Calculated properties

## diffusion of nitrogen in bulk rhodium
PBEsol results
remark: the same calculation in r2SCAN missed its lab check
Q (formation + migration): 1.40 eV

## Al diffusion along the Σ5 (210)[001] symmetric tilt grain boundary in fcc Cu
PBEsol results
remark: the same calculation in r2SCAN missed its lab check
Ea along [001], with any defect formation energy included: 0.88 eV
Ea along [1-20], with any defect formation energy included: 0.88 eV
activation energy difference relative to bulk diffusion, along the easiest direction: -1.10 eV
Ea,gb(min) − Ea,bulk + ΔE_seg: -1.30 eV